According to PBEsol, the (001) face of MoAlB MAB phase (Cmcm, No. 63) (film thickness 4.6 Å) has a surface energy σ of 3.01 J/m^2.
At the PBE level, the (100) surface of In2GaAsSb2 (Imm2) (8.9 Å film) shows a surface energy σ of 0.35 J/m^2.
According to PBEsol, the (001) face of α-WSi2 (film thickness 15.7 Å) has a surface energy σ of 2.81 J/m^2.
At the PBE level, the (100) face of Rb2S3 (Cmc21, No. 36) (film thickness 7.4 Å) (remark: doubtful: it includes the strain energy of another functional's geometry) shows a surface energy σ of 0.27 J/m^2.
According to PBEsol, the (110) face of L10 PdPt (film thickness 9.7 Å) has a surface energy σ of 2.12 J/m^2.
At the WC level, the (10-10) face of CdS (P63mc, No. 186) (film thickness 3.6 Å) shows a surface energy σ of 0.38 J/m^2.
According to LDA, the (110) face of CuTe (Fm-3m, No. 225) (film thickness 7.6 Å) (remark: doubtful: it includes the strain energy of another functional's geometry) has a surface energy σ of 0.80 J/m^2.
At the PET-OMat-S (machine-learned potential) level, the (100) face of W2Mo (C2/m, No. 12) (film thickness 14.3 Å) shows a surface energy σ of 3.53 J/m^2.